Simulation summary

gas-phase reaction Al(CH3CH(CH3)O)(CH3)2 + cyclo[OSiH2OSiH2OSiH2] → Al(OSiH2OSiH2OSiH2CH3)(CH3CH(CH3)O)(CH3), second reactant: a molecular model of a siloxane ring of three Si; surface modeled: silica
functional: PBE0-D3(BJ)//ωB97X-D3(BJ)
remark: not checked against measurements; the new group bends back onto the metal, which a surface may not allow
H(products) − H(reactants) at 298 K: -132.2 kJ/mol

gas-phase reaction Al(N(CH3)2)2(MeCp) → AlH(N(CH3)2)(MeCp) + CH3NCH2
functional: ωB97M-V//PBE0-D3(BJ)
remark: not checked against measurements
298 K enthalpy of reaction: 146.3 kJ/mol

amorphous Ga-Zn-O with Ga:Zn = 5:1, O atom (bonded to 3 Ga at 1.91 to 1.95 Å), defect-free quenched configuration #1
functional: r2SCAN with semicore states
remark: such values missed their lab check; a learned potential made the glass; the sign means little, as η is near 1
¹⁷O NMR quadrupolar coupling parameter C_Q: 3.62 MHz

SnO2 (P42/mnm) with Ta on 6.25% of the Sn sites (1.7×10²¹ cm⁻³), periodic array of neutral dopants, at the undoped r2SCAN lattice, no spin-orbit coupling
functional: DFT (r2SCAN)
remark: not checked against measurements
electron–dopant coupling strength (RMS matrix element × cell volume, Δk = 0.82 Å⁻¹, 1.90 eV from the CB edge): 38 eV Å³

V_O with added S near the a-Al2O3/a-In3GaZn2O8 interface, z = 0.4 Å into amorphous Al2O3, with z = 0 at interface 1
functional: hybrid DFT (HSE06)
remark: one site in one model; this method missed its lab check
isotropic 33S hyperfine parameter at the most spin-polarized atom in charge state +3: 22.4 MHz

Ga-doped wurtzite AlN with Ga on 83.3% of cation sites, zero pressure, one Ga40Al8N48 SQS
functional: r2SCAN+rVV10
mean Z*⊥(Ga), perpendicular to c: 2.62 e
Z*33(Ga), mean, with axis 3 along c: 2.75 e
mean Z*⊥(Al), perpendicular to c: 2.59 e
Z*33(Al), mean, with axis 3 along c: 2.72 e
mean Z*⊥(N), perpendicular to c: -2.61 e
Z*33(N), mean, with axis 3 along c: -2.74 e

low-density a-InGaZnO4 (ρ = 5.24 g/cm³), Ga atom (neighbours O at 1.82, 1.84 and 1.86 Å; H at 1.60 Å; nearest metal Ga at 3.09 Å; 1.6 Å from the defect) at an O vacancy holding one H (charge +1; as H on metal; the missing O was bonded to 2 In and 1 Ga; nearest metals Ga at 1.8 Å, In at 2.3 Å, In at 2.4 Å, Ga at 3.3 Å and In at 3.4 Å)
functional: DFT (r2SCAN)
remark: such values missed their lab check; a learned potential made the glass
C_Q(⁷¹Ga): 15.2 MHz
electric field gradient asymmetry parameter: 0.89

aqueous conversion of [Zr(C2O4)(OH)3(H2O)]⁻ (distorted octahedral, singlet, ligand bound by 2 carboxyl O) to [Zr(C2O4)(OH)3]⁻ (trigonal bipyramidal, singlet, ligand bound by 2 carboxyl O), balanced by liquid water; ligand, in any protonation state: oxalate
functional: LC-ωPBE-D3(BJ)/SMD//B3LYP-D4 with no outer waters
remark: not checked against measurements
standard Gibbs energy change at 25 °C: 12.2 kJ/mol

amorphous Si3N4 with 4.3 NH2 and 4.3 NH per nm², reaction Mo(cht)(CO)3 → Mo(cht)(CO)2* + CO (Mo(cht)(CO)3 = tricarbonyl(cycloheptatriene)molybdenum), 1.16 nm² cell
functional: r2SCAN+rVV10
remark: one patch of a glass that a learned potential made; the slab has a lower form
Bader net atomic charge of the reacting N at the saddle point: -1.91 e
Bader net atomic charge of the reacting Mo at the saddle point: 1.43 e
Bader net atomic charge of the reacting C at the saddle point: 1.02 e

the gas-phase dissociative ionization e⁻ + AlCl2(NCO) → AlCl(NCO) + Cl⁺ + 2 e⁻
functional: B2GP-PLYP-D3(BJ)//ωB97X-D3(BJ)
remark: not checked against measurements
reaction threshold energy from thermochemistry at 0 K: 17.85 eV

H-atom loss on electron ionization of gaseous CH4 (products: CH3⁺ + H + 2 e⁻)
functional: ωB97M-V//ωB97X-D3(BJ)
reaction threshold energy from thermochemistry at 0 K: 14.19 eV

ZrO2 with the monoclinic P21/c structure and 6.25% cationic substitution by Ti, in-plane lattice fixed to the polar phase's (111) plane at +2% biaxial strain, most stable orientation of this phase, one Zr30Ti2O64 special quasirandom structure
functional: DFT (LDA)
remark: not checked against measurements
minimum pseudocubic lattice parameter: 4.902 angstrom
intermediate pseudocubic lattice parameter: 5.058 angstrom
pseudocubic long-axis length: 5.279 angstrom

clean germanium-terminated silicon (001) surface, 2×1, reaction BH3(g) → BH2* + H* (dissociative adsorption) at the two atoms of one dimer (bare Ge and bare Ge), surface cell area 2.36 nm²
functional: transition-state theory on RPBE//r2SCAN+rVV10
remark: r2SCAN+rVV10 missed its lab check on barriers
common logarithm of the rate constant in s⁻¹ for the adsorbed reactant to cross the barrier at 400 °C: 12.0
common logarithm of the rate constant in s⁻¹ for the adsorbed reactant to cross the barrier at 600 °C: 12.3

dehydrated a-SiO2 (strained, exposed Si sites, 1.4 free OH nm⁻²), N atom (bonded to H, C and N) of intact adsorbed 1,2,4-triazole, θ = 0.69 nm⁻²
functional: r2SCAN on r2SCAN+rVV10 geometries
remark: one small patch, and a learned potential made the glass; the surface is metastable, as it has a lower form
initial-state Bader charge of N (no core hole): -0.89 e

diamond cubic Si (space group Fd-3m), Re on Si's site, net spin 1 μB at charge 0 and 0 μB at charge -1
functional: hybrid DFT (HSE06)
remark: such values missed their lab check
relaxation energy in charge state 0, from the equilibrium geometry of charge state -1: 0.05 eV
Huang–Rhys factor for lattice relaxation after the charge-state change -1 → 0, evaluated in charge state 0: 1.5
effective vibrational energy ħΩ of the charge 0 state along the 0/-1 configuration coordinate: 36 meV
relaxation energy in charge state -1, from the equilibrium geometry of charge state 0: 0.06 eV
Huang–Rhys factor for lattice relaxation after the charge-state change 0 → -1, evaluated in charge state -1: 1.5
effective vibrational energy ħΩ of the charge -1 state along the 0/-1 configuration coordinate: 37 meV

the reaction Co(PF3)3* → Co(PF3)2* + PF3* on Al/Co-terminated CoAl(110)
functional: optB88-vdW//rev-vdW-DF2
remark: the same calculation in rev-vdW-DF2 missed its lab check; the program warned about an electronic state; the barrier may be far too high, as the path may not begin at the reactant's lowest pose; only an estimate, as no saddle converged
forward activation barrier from the adsorbed reactant: 0.38 eV

clean α-Al2O3(0001), Si atom (in C2H7OSi; bonded to O and 2 C, and to O of the surface) of reacted SiMe3(OH) (split into C2H7OSi (on Al and O) and CH3 (on Al)), θ = 0.73 nm⁻²
functional: r2SCAN ΔSCF on r2SCAN+rVV10 geometries
remark: not checked against measurements; other products may be lower
core-level Si 2p3/2 binding-energy shift (relative to Si bonded to O and 3 C in gaseous SiMe3(OH)): 0.90 eV
initial-state part of the Si 2p3/2 shift (relative to Si bonded to O and 3 C in gaseous SiMe3(OH)): 1.84 eV
final-state (screening) part of the Si 2p3/2 shift (relative to Si bonded to O and 3 C in gaseous SiMe3(OH)): -0.94 eV

a-InGaZnO (In:Ga:Zn = 1:3:2), O atom (bonded to 1 In and 2 Ga; 2.98 Å from the defect) at interstitial H (charge +1; as a hydroxyl; nearest metals Zn at 2.5 Å, In at 2.5 Å, Ga at 2.5 Å, Zn at 2.6 Å and In at 2.7 Å)
functional: HSE06 on r2SCAN geometries
remark: such values missed their lab check; a learned potential made the glass
¹⁷O NMR quadrupolar coupling parameter C_Q: 5.66 MHz

sinoite (Si2N2O), substitutional B impurity at the Si site neighboring a vacancy on the N sublattice (B_Si–V_N), charge -1, spin 1/2, about C1 symmetry, nucleus: Si with 1 O at 1.62 Å and 3 N at 1.73 to 1.74 Å, 2.91 Å from the atom with the most spin
functional: r2SCAN on HSE06 geometries
remark: this charge is never the stable one
net unpaired spin inside the atomic Voronoi polyhedron: 0.009 electrons

GaSb (space group F-43m, cubic), Shockley partial with its Burgers vector at 90° to the dislocation line, Burgers vector 1/6⟨112⟩, line along ⟨110⟩, glide plane (111), core structure: glide set, with the double-period reconstruction, dipole array with cores 21 Å apart
functional: HSE06 on r2SCAN geometries
remark: this method missed its lab check
energy of the highest occupied state above the bulk valence band maximum, taken over both cores, for a bulk band gap of 0.78 eV: 0.10 eV
lowest unoccupied state above the bulk valence band maximum, over both dislocation cores, for a bulk band gap of 0.78 eV: 0.68 eV

SiC (space group F-43m), coherent twin boundary on (111), a rotation twin, under 3% tensile strain along the plane's normal, counting the work against that constant stress
functional: DFT (r2SCAN)
normal displacement across the fault (positive for expansion): 0.007 angstrom
electron potential-energy step across the fault, towards the cation face: 0.091 eV

monoclinic HfO2 (space group P21/c), Si on Hf's site next to a vacancy of O, charge -1, spin 1/2, on the O site with 3 Hf at a mean 2.08 Å, about C1 symmetry, nucleus: O with 1 Si at 1.74 Å and 2 Hf at 2.09 to 2.13 Å, 1.74 Å from the atom with the most spin
functional: r2SCAN on HSE06 geometries
remark: the sign means little, as η is near 1
electric quadrupole interaction constant eQV_zz/h of O-17: -2.57 MHz

CH3 adsorbed on Sc/Si-terminated ScSi(010) (axes c < a < b)
functional: detailed balance with unit sticking on RPBE//rev-vdW-DF2
remark: the same calculation in rev-vdW-DF2 missed its lab check on binding energies; the program warned about an electronic state
log10(k_des/s⁻¹) at 200 °C: -3.5
log10(k_des/s⁻¹) at 300 °C: -0.2
log10(k_des/s⁻¹) at 400 °C: 2.1

reaction Ir(MeCp)(cod)* + O* → Ir(MeCp)* + cyclo[CH(O)CH2CH2CHCHCH2CH2CH]* on Ir(211), cod: 1,5-cyclooctadiene
functional: optB88-vdW//rev-vdW-DF2
remark: the same calculation in rev-vdW-DF2 missed its lab check; a much lower path may exist
ETS − EIS, with the reactants adsorbed separately as the initial state: 2.96 eV

SrAg2Si2 (space group I4/mmm, tetragonal)
functional: DFT (r2SCAN)
remark: not checked against measurements
squared Drude plasma frequency (ħω_p)² along a: 25.1 eV²
(ħω_p,c)²: 35.9 eV²

gas-phase DI process e⁻ + LaCl3(AsH3) → 2e⁻ + LaCl3⁺ + AsH3
functional: CCSD(T)//ωB97X-D3(BJ)
remark: not checked against measurements
reaction threshold energy from thermochemistry at 0 K: 10.75 eV

solid Sc(hfac)3, molecular crystal, P-3 symmetry, primitive-cell Z = 6, hypothetical structure with the Mo analogue as template
functional: rev-vdW-DF2
mass density: 2.000 g/cm3
lattice constant a: 18.509 Å
lattice constant c: 11.185 Å
lowest Γ-point optical phonon wavenumber: 9 1/cm

Pca2_1 ZrO2 (001) slab in vacuum (12 cation layers), polar axis [001], no adsorbates, faces labeled by the initial (as-cut) polarization direction
functional: one-shot HSE06 on r2SCAN+rVV10 orbitals and geometries
remark: not checked against measurements; the film left that phase as it relaxed, and what it became depends on the search; the k-mesh can miss a band edge
IP of the P+ surface: 8.33 eV
ionization potential of the negatively polarized surface: 8.34 eV
electron affinity (positive polarization face): 3.07 eV
P− surface electron affinity: 3.08 eV
theoretical E_gap (counting any surface states): 5.26 eV

wurtzite ZnO (space group P63mc), Be on Zn's site, neutral, 1e20 defects/cm³
functional: PBEsol (partly with r2SCAN force constants) + T-matrix and Boltzmann transport
remark: the same calculation in r2SCAN missed its lab check
mean inverse phonon lifetime at 1.5 THz from the defect mass difference alone: 0.58 ns⁻¹
mean inverse phonon lifetime at 2 THz from the defect mass difference alone: 1.7 ns⁻¹
mean inverse phonon lifetime at 3 THz from the defect mass difference alone: 13 ns⁻¹
mean inverse phonon lifetime at 4 THz from the defect mass difference alone: 35 ns⁻¹

CoSi (space group P2_13, cubic), nitrogen atoms inserted at random interstitial positions, N_defects/N_sites = 12.0/100
functional: r2SCAN on PBEsol geometries
remark: run without spin, though such a defect may be magnetic; not fully relaxed
density of states at the Fermi level: 0.37 states/(eV atom)

isolated neutral Y–Tc diatomic system, vs. Ecm, classical scattering on the repulsive part of V(r), lowest state found
functional: scalar-relativistic MP2
remark: not checked against measurements; less sure, as one determinant describes the pair poorly; far from CCSD(T), as second order isn't enough
momentum-transfer cross section at 100 eV: 4.47 Å²
momentum-transfer cross section at 300 eV: 3.00 Å²
momentum-transfer cross section at 1000 eV: 1.71 Å²
momentum-transfer cross section at 3000 eV: 0.891 Å²

reconstructed hydroxylated (0001) surface of hexagonal La2O3, carrying OH groups, following adsorption of 0.8 HCl per nm², removal of one surface atom as H2O(g), surface unit cell of 1.20 nm²
functional: r2SCAN+rVV10
remark: not checked against measurements; an upper bound
removal energy at the easiest site found, with any ligands taken from the surface: 1.53 eV